InGdBa2Se5 (#36) by r2SCAN+rVV10 → conduction-band density-of-states effective mass 0.28 mₑ, effective DOS N_c (T = 300 K) 3.7e+18 per cm³, gap to the next-higher conduction band in the same spin channel 0.58 eV, effective mass of holes 1.0 mₑ, DOS effective mass m*_DOS (holes) 1.3 mₑ, N_V (300 K) 3.7e+19 per cm³
BiPr3O7 (#63) by r2SCAN → conduction-band density-of-states effective mass 0.70 mₑ, effective DOS N_c (T = 300 K) 1.5e+19 per cm³, splitting between the lowest and second-lowest conduction bands 1.02 eV, effective mass of holes 2.0 mₑ, DOS effective mass m*_DOS (holes) 2.8 mₑ, N_V (300 K) 1.1e+20 per cm³
VPbRbO5 (#15) by r2SCAN → conduction-band density-of-states effective mass 1.2 mₑ, effective DOS N_c (T = 300 K) 3.2e+19 per cm³, splitting between the lowest and second-lowest conduction bands 2.33 eV, effective mass of holes 5.4 mₑ, DOS effective mass m*_DOS (holes) 11 mₑ, N_V (300 K) 9.6e+20 per cm³
U3LiRb3Se8 (#166) by r2SCAN+rVV10 → conduction-band density-of-states effective mass 6.8 mₑ, effective DOS N_c (T = 300 K) 4.5e+20 per cm³, gap to the next-higher conduction band in the same spin channel 0.02 eV, energy offset to the CBM of the other spin channel 0.97 eV, effective mass of holes 5.5 mₑ, DOS effective mass m*_DOS (holes) 6.0 mₑ
IrNiNaO4 (#74) by r2SCAN+U → conduction-band density-of-states effective mass 1.1 mₑ, effective DOS N_c (T = 300 K) 2.8e+19 per cm³, gap to the next-higher conduction band in the same spin channel 0.23 eV, energy offset to the CBM of the other spin channel 2.38 eV, effective mass of holes 1.7 mₑ, DOS effective mass m*_DOS (holes) 6.2 mₑ
Ta3TiO6 (#148) by r2SCAN+U → conduction-band density-of-states effective mass 8.6 mₑ, effective DOS N_c (T = 300 K) 6.3e+20 per cm³, splitting between the lowest and second-lowest conduction bands 0.24 eV, effective mass of holes 2.9 mₑ, DOS effective mass m*_DOS (holes) 4.6 mₑ, N_V (300 K) 2.5e+20 per cm³
GaBiTe3 (#11) by r2SCAN+rVV10 → conduction-band density-of-states effective mass 0.45 mₑ, effective DOS N_c (T = 300 K) 7.5e+18 per cm³, splitting between the lowest and second-lowest conduction bands 0.38 eV, effective mass of holes 0.65 mₑ, DOS effective mass m*_DOS (holes) 1.8 mₑ, N_V (300 K) 6e+19 per cm³
SbP2O7 (P21/c) by r2SCAN → conduction-band density-of-states effective mass 2.1 mₑ, effective DOS N_c (T = 300 K) 7.8e+19 per cm³, splitting between the lowest and second-lowest conduction bands 0.00 eV, effective mass of holes 31 mₑ, DOS effective mass m*_DOS (holes) 15 mₑ, N_V (300 K) 1.5e+21 per cm³
CsNaTeCl6 (P312) by r2SCAN+rVV10 → conduction-band density-of-states effective mass 3.5 mₑ, effective DOS N_c (T = 300 K) 1.6e+20 per cm³, splitting between the lowest and second-lowest conduction bands 0.15 eV, effective mass of holes 19 mₑ, DOS effective mass m*_DOS (holes) 17 mₑ, N_V (300 K) 1.7e+21 per cm³
ScCuLi2O4 (#119) by r2SCAN → conduction-band density-of-states effective mass 2.3 mₑ, effective DOS N_c (T = 300 K) 8.6e+19 per cm³, gap to the next-higher conduction band in the same spin channel 0.50 eV, effective mass of holes 0.78 mₑ, DOS effective mass m*_DOS (holes) 1.4 mₑ, N_V (300 K) 4.1e+19 per cm³
Re3K2S6 (#15) by r2SCAN → conduction-band density-of-states effective mass 2.0 mₑ, effective DOS N_c (T = 300 K) 7.3e+19 per cm³, splitting between the lowest and second-lowest conduction bands 0.03 eV, effective mass of holes 1.5 mₑ, DOS effective mass m*_DOS (holes) 1.8 mₑ, N_V (300 K) 6.1e+19 per cm³
magnesium sulfite (#14) by r2SCAN → conduction-band density-of-states effective mass 5.9 mₑ, effective DOS N_c (T = 300 K) 3.6e+20 per cm³, splitting between the lowest and second-lowest conduction bands 0.00 eV, effective mass of holes 3.8 mₑ, DOS effective mass m*_DOS (holes) 5.1 mₑ, N_V (300 K) 2.9e+20 per cm³
CdMn2(P2O7)2 (P-1) by r2SCAN+U → conduction-band density-of-states effective mass 8.8 mₑ, effective DOS N_c (T = 300 K) 6.5e+20 per cm³, gap to the next-higher conduction band in the same spin channel 0.51 eV, effective mass of holes 6.8 mₑ, DOS effective mass m*_DOS (holes) 6.6 mₑ, N_V (300 K) 4.2e+20 per cm³
Tb7RhI12 (R-3) by r2SCAN+rVV10 → conduction-band density-of-states effective mass 5.1 mₑ, effective DOS N_c (T = 300 K) 2.9e+20 per cm³, splitting between the lowest and second-lowest conduction bands 0.25 eV, effective mass of holes 2.0 mₑ, DOS effective mass m*_DOS (holes) 5.7 mₑ, N_V (300 K) 3.5e+20 per cm³
UNaO2F2 (#14) by r2SCAN+U → conduction-band density-of-states effective mass 17 mₑ, effective DOS N_c (T = 300 K) 1.7e+21 per cm³, gap to the next-higher conduction band in the same spin channel 0.02 eV, DOS effective mass m*_DOS (holes) 39 mₑ, N_V (300 K) 6.1e+21 per cm³, splitting between the top valence band and the next same-spin band 0.00 eV
C12H18N4NiO3 (P-1) by r2SCAN+rVV10 → conduction-band density-of-states effective mass 6.1 mₑ, effective DOS N_c (T = 300 K) 3.8e+20 per cm³, splitting between the lowest and second-lowest conduction bands 0.15 eV, DOS effective mass m*_DOS (holes) 23 mₑ, N_V (300 K) 2.7e+21 per cm³, energy separation ΔE to the next valence band 0.01 eV
C11H13N5 (C2/c) by r2SCAN+rVV10 → conduction-band density-of-states effective mass 2.7 mₑ, effective DOS N_c (T = 300 K) 1.1e+20 per cm³, splitting between the lowest and second-lowest conduction bands 0.00 eV, effective mass of holes 3.7 mₑ, DOS effective mass m*_DOS (holes) 3.7 mₑ, N_V (300 K) 1.8e+20 per cm³
FeMn3S4 (#215) by r2SCAN → conduction-band density-of-states effective mass 0.94 mₑ, effective DOS N_c (T = 300 K) 2.3e+19 per cm³, gap to the next-higher conduction band in the same spin channel 0.25 eV, energy offset to the CBM of the other spin channel 0.83 eV, effective mass of holes 3.7 mₑ, DOS effective mass m*_DOS (holes) 3.4 mₑ
UPa2LiO8 (#22) by r2SCAN → conduction-band density-of-states effective mass 17 mₑ, effective DOS N_c (T = 300 K) 1.7e+21 per cm³, gap to the next-higher conduction band in the same spin channel 0.00 eV, energy offset to the CBM of the other spin channel 0.32 eV, effective mass of holes 23 mₑ, DOS effective mass m*_DOS (holes) 11 mₑ
C5H6O3 (#14) by r2SCAN+rVV10 → conduction-band density-of-states effective mass 15 mₑ, effective DOS N_c (T = 300 K) 1.5e+21 per cm³, splitting between the lowest and second-lowest conduction bands 0.00 eV, effective mass of holes 8.0 mₑ, DOS effective mass m*_DOS (holes) 9.8 mₑ, N_V (300 K) 7.7e+20 per cm³
C16H39NaO6Si3 (R3) by r2SCAN+rVV10 → conduction-band density-of-states effective mass 1.3 mₑ, effective DOS N_c (T = 300 K) 3.6e+19 per cm³, splitting between the lowest and second-lowest conduction bands 0.69 eV, DOS effective mass m*_DOS (holes) 20 mₑ, N_V (300 K) 2.3e+21 per cm³, energy separation ΔE to the next valence band 1.59 eV
MnO2 (Fd-3m) by r2SCAN+U → conduction-band density-of-states effective mass 1.1 mₑ, effective DOS N_c (T = 300 K) 3e+19 per cm³, gap to the next-higher conduction band in the same spin channel 0.00 eV, energy offset to the CBM of the other spin channel 0.11 eV, effective mass of holes 5.9 mₑ, DOS effective mass m*_DOS (holes) 18 mₑ
AcBaO2Br (#107) by r2SCAN+rVV10 → conduction-band density-of-states effective mass 0.53 mₑ, effective DOS N_c (T = 300 K) 9.6e+18 per cm³, splitting between the lowest and second-lowest conduction bands 1.44 eV, effective mass of holes 2.4 mₑ, DOS effective mass m*_DOS (holes) 9.6 mₑ, N_V (300 K) 7.4e+20 per cm³
C15H15F2N3O4S (#2) by r2SCAN+rVV10 → conduction-band density-of-states effective mass 12 mₑ, effective DOS N_c (T = 300 K) 1.1e+21 per cm³, splitting between the lowest and second-lowest conduction bands 0.00 eV, effective mass of holes 9.9 mₑ, DOS effective mass m*_DOS (holes) 7.5 mₑ, N_V (300 K) 5.2e+20 per cm³